Simulation summary

We ran r2SCAN on V<sub>10</sub>Ge<sub>6</sub>C (P-31m) and found that its shear elastic modulus is 120 GPa, its E is 292 GPa, its Poisson's ratio ν is 0.22, its density is 7.15 g/cm3, its B is 171 GPa and its elastic anisotropy index Aᵁ is 0.05. We ran r2SCAN on Sc<sub>6</sub>SiP<sub>2</sub>Te<sub>3</sub> (C2/m) and found that its interband ε<sub>2</sub> at 3 eV is 9.9 and its interband ε<sub>2</sub> at 5 eV is 8.6. When InTi<sub>5</sub> (P-62m) is calculated with r2SCAN, the NN Ti–Ti separation is 2.91 angstrom and the minimum titanium–indium bond distance d<sub>min</sub> is 2.92 angstrom. When CoK<sub>4</sub>P<sub>2</sub>S<sub>8</sub> (P-1) is calculated with r2SCAN+rVV10, the electron density-of-states effective mass is 8.1 m_e, the effective density of states at the conduction band edge at room temperature is 5.8e+20 per cm³, the CB1–CB2 separation within the CBM spin channel is 0.20 eV, the m*<sub>DOS</sub>,h is 16 m_e, the effective valence band density of states (300 K) is 1.6e+21 per cm³ and the energy offset ΔE to the next same-spin valence band is 0.34 eV.